First-principles data

| Crystal | Symmetry | Functional | Volume [Å³ per atom] |
|---|---|---|---|
| LiZn2GaS4 | I-42m | r²SCAN | 19.6 |